## Si5C3 (space group P-4m2)
DFT-PBEsol results
reflectance (589 nm): 23.51 %
n(589 nm): 2.430
extinction coefficient at 589 nm: 0.971
n(193 nm): 1.610
extinction coefficient at 193 nm: 2.614

## MgSc2SnN4 (space group Pmm2)
DFT-r2SCAN results
computed direct gap Eg,dir: 1.064 eV

## Lu2SbTe (space group Fd-3m)
PET-MAD-S 1.6 (machine-learned potential) results
GH: 36.82 GPa
E_Hill: 93.32 GPa
elastic tensor component C11: 173.2 GPa
elastic tensor component C12: 13.63 GPa
elastic tensor component C44: 20.64 GPa
isotropic Poisson ratio (VRH): 0.267

## NdHI2 (space group R3m), on the lattice of LaHI2
rVV10 results
avg. NN distance rNN: 2.858 Å
average Nd-site bond length (3 nearest neighbors): 2.453 Å